Simulation summary

tsumoite (BiTe) was studied in r²SCAN, where its spectral width of the hyperbolic region equals 0.00 eV, its chroma C* equals 2, its CIELAB L* equals 89, its redness (a*) equals -2, its b* color value (+ yellow, − blue) equals -2 and its solar absorptance αs (flat surface) equals 33 %.
Fe2Co3Ga [P-3m1] was studied in r²SCAN, where its spectral width of the hyperbolic region equals 0.00 eV, its chroma C* equals 6, its CIELAB L* equals 82, its redness (a*) equals -1, its b* color value (+ yellow, − blue) equals 6 and its lowest principal plasma energy equals 4.95 eV.
Within r²SCAN, ZnCr2Te4 [Fd-3m] is found to have a spectral width of the hyperbolic region of 0.00 eV, a chroma C* of 2, a CIELAB L* of 69, a redness (a*) of -1, a b* color value (+ yellow, − blue) of 1 and a solar absorptance αs (flat surface) of 62 %.
HgCd3 [P6_3/mmc] was studied in r²SCAN, where its spectral width of the hyperbolic region equals 0.00 eV, its chroma C* equals 7, its CIELAB L* equals 90.1, its redness (a*) equals -2, its b* color value (+ yellow, − blue) equals -6 and its lowest principal plasma energy equals 6.96 eV.
NbWMo [Fmm2] was studied in r²SCAN, where its spectral width of the hyperbolic region equals 0.00 eV, its chroma C* equals 2, its CIELAB L* equals 80.6, its redness (a*) equals 2, its b* color value (+ yellow, − blue) equals 0.0 and its lowest principal plasma energy equals 7.18 eV.
Ba2InO [Cmcm] was studied in r2SCAN+rVV10, where its spectral width of the hyperbolic region equals 0.25 eV, its chroma C* equals 7, its CIELAB L* equals 75.5, its redness (a*) equals -2, its b* color value (+ yellow, − blue) equals 7 and its lowest principal plasma energy equals 0.89 eV.
Within r²SCAN, MnFe2Co3 [P4/mmm] is found to have a spectral width of the hyperbolic region of 0.00 eV, a chroma C* of 1, a CIELAB L* of 78, a redness (a*) of 1, a b* color value (+ yellow, − blue) of 1 and a lowest principal plasma energy of 4.65 eV.
Within r²SCAN, SmCuAl [P-62m] is found to have a spectral width of the hyperbolic region of 0.00 eV, a chroma C* of 2, a CIELAB L* of 78.5, a redness (a*) of -1, a b* color value (+ yellow, − blue) of 2 and a lowest principal plasma energy of 2.65 eV.
HfTi3N [Pmn21] was studied in r2SCAN+rVV10, where its spectral width of the hyperbolic region equals 0.00 eV, its chroma C* equals 6, its CIELAB L* equals 78, its redness (a*) equals -1, its b* color value (+ yellow, − blue) equals 6 and its lowest principal plasma energy equals 1.19 eV.
V6Fe7 [R-3m] was studied in r²SCAN, where its spectral width of the hyperbolic region equals 0.00 eV, its chroma C* equals 3, its CIELAB L* equals 83, its redness (a*) equals 0.00, its b* color value (+ yellow, − blue) equals 3 and its lowest principal plasma energy equals 2.27 eV.
Within r²SCAN, Zr3Te [I-4] is found to have a spectral width of the hyperbolic region of 0.00 eV, a chroma C* of 4, a CIELAB L* of 79, a redness (a*) of 0.00, a b* color value (+ yellow, − blue) of 4 and a lowest principal plasma energy of 1.23 eV.
CaMgAl [Imma] was studied in r²SCAN, where its spectral width of the hyperbolic region equals 0.00 eV, its chroma C* equals 8, its CIELAB L* equals 85, its redness (a*) equals 2, its b* color value (+ yellow, − blue) equals 7 and its lowest principal plasma energy equals 4.65 eV.
Within r²SCAN, Cu3Cr3Te8 [R-3m] is found to have a spectral width of the hyperbolic region of 0.00 eV, a chroma C* of 2, a CIELAB L* of 68, a redness (a*) of 0.00, a b* color value (+ yellow, − blue) of -2 and a lowest principal plasma energy of 1.47 eV.
Within r2SCAN+rVV10, Ga4BiAs3 [P-43m] is found to have a spectral width of the hyperbolic region of 0.00 eV, a chroma C* of 1, a CIELAB L* of 69, a redness (a*) of 1, a b* color value (+ yellow, − blue) of -1 and a solar absorptance αs (flat surface) of 61 %.
Nb2SnC MAX phase [P63/mmc] was studied in r²SCAN, where its spectral width of the hyperbolic region equals 0.00 eV, its chroma C* equals 5, its CIELAB L* equals 73.4, its redness (a*) equals 5, its b* color value (+ yellow, − blue) equals -1 and its lowest principal plasma energy equals 4.24 eV.
Within r2SCAN+rVV10, Sc7In3 [Immm] is found to have a spectral width of the hyperbolic region of 0.00 eV, a chroma C* of 7, a CIELAB L* of 74, a redness (a*) of 2, a b* color value (+ yellow, − blue) of 7 and a lowest principal plasma energy of 1.62 eV.
Within r2SCAN+rVV10, Cu5Sn2Te7 [C2] is found to have a spectral width of the hyperbolic region of 0.00 eV, a chroma C* of 4, a CIELAB L* of 60.5, a redness (a*) of 1, a b* color value (+ yellow, − blue) of -4 and a lowest principal plasma energy of 2.10 eV.
Within r²SCAN, Sc4Pt3Al16 [P4/mmm] is found to have a spectral width of the hyperbolic region of 0.00 eV, a chroma C* of 2, a CIELAB L* of 80, a redness (a*) of -1, a b* color value (+ yellow, − blue) of 1 and a lowest principal plasma energy of 2.19 eV.
ThAl2 [P6/mmm] was studied in r²SCAN, where its spectral width of the hyperbolic region equals 0.00 eV, its chroma C* equals 4, its CIELAB L* equals 80.5, its redness (a*) equals 3, its b* color value (+ yellow, − blue) equals -3 and its lowest principal plasma energy equals 2.03 eV.
D022 TiAl3 was studied in r²SCAN, where its spectral width of the hyperbolic region equals 0.00 eV, its chroma C* equals 6, its CIELAB L* equals 79, its redness (a*) equals -5, its b* color value (+ yellow, − blue) equals 2 and its lowest principal plasma energy equals 4.15 eV.
Within r²SCAN, Mn3C [Pnma] is found to have a spectral width of the hyperbolic region of 0.00 eV, a chroma C* of 1, a CIELAB L* of 77.6, a redness (a*) of -1, a b* color value (+ yellow, − blue) of 1 and a lowest principal plasma energy of 2.31 eV.
Within r²SCAN, LaAl [Cmcm] is found to have a spectral width of the hyperbolic region of 0.00 eV, a chroma C* of 1, a CIELAB L* of 83, a redness (a*) of 0.00, a b* color value (+ yellow, − blue) of -1 and a lowest principal plasma energy of 2.04 eV.
Rb3Cd4 [Cmcm] was studied in r²SCAN, where its spectral width of the hyperbolic region equals 0.00 eV, its chroma C* equals 4, its CIELAB L* equals 76, its redness (a*) equals 3, its b* color value (+ yellow, − blue) equals -2 and its lowest principal plasma energy equals 1.44 eV.
Y3MgAl2 [P-3m1] was studied in r2SCAN+rVV10, where its spectral width of the hyperbolic region equals 0.00 eV, its chroma C* equals 1, its CIELAB L* equals 81, its redness (a*) equals 1, its b* color value (+ yellow, − blue) equals 0.0 and its lowest principal plasma energy equals 2.59 eV.
Within r²SCAN, Fe8Ir [I4/mmm] is found to have a spectral width of the hyperbolic region of 0.00 eV, a chroma C* of 3, a CIELAB L* of 78, a redness (a*) of 0.00, a b* color value (+ yellow, − blue) of 3 and a lowest principal plasma energy of 5.15 eV.
Within r2SCAN+rVV10, Ba4Sn2Bi5 [P2/m] is found to have a spectral width of the hyperbolic region of 0.00 eV, a chroma C* of 2, a CIELAB L* of 75, a redness (a*) of -1, a b* color value (+ yellow, − blue) of 2 and a lowest principal plasma energy of 2.33 eV.
Within r2SCAN+rVV10, Ta8Tc [I4/mmm] is found to have a spectral width of the hyperbolic region of 0.00 eV, a chroma C* of 3, a CIELAB L* of 75, a redness (a*) of 1, a b* color value (+ yellow, − blue) of -3 and a lowest principal plasma energy of 5.38 eV.
YIn2Sn [P4/mmm] was studied in r²SCAN, where its spectral width of the hyperbolic region equals 0.00 eV, its chroma C* equals 1, its CIELAB L* equals 87, its redness (a*) equals -1, its b* color value (+ yellow, − blue) equals 0.0 and its lowest principal plasma energy equals 6.66 eV.
Within r²SCAN, Ni3Cu5 [Cmmm] is found to have a spectral width of the hyperbolic region of 0.00 eV, a chroma C* of 1, a CIELAB L* of 82.3, a redness (a*) of 0.00, a b* color value (+ yellow, − blue) of 1 and a lowest principal plasma energy of 4.77 eV.
Within r²SCAN, CuCrVS4 [Imma] is found to have a spectral width of the hyperbolic region of 0.00 eV, a chroma C* of 5, a CIELAB L* of 63, a redness (a*) of -2, a b* color value (+ yellow, − blue) of -4 and a lowest principal plasma energy of 1.32 eV.
TaW3 [Fm-3m] was studied in r²SCAN, where its spectral width of the hyperbolic region equals 0.00 eV, its chroma C* equals 4, its CIELAB L* equals 78, its redness (a*) equals 3, its b* color value (+ yellow, − blue) equals 1 and its lowest principal plasma energy equals 7.05 eV.
Within r²SCAN, Ti2Te [C2/m] is found to have a spectral width of the hyperbolic region of 0.00 eV, a chroma C* of 3, a CIELAB L* of 72, a redness (a*) of 2, a b* color value (+ yellow, − blue) of 2 and a lowest principal plasma energy of 1.07 eV.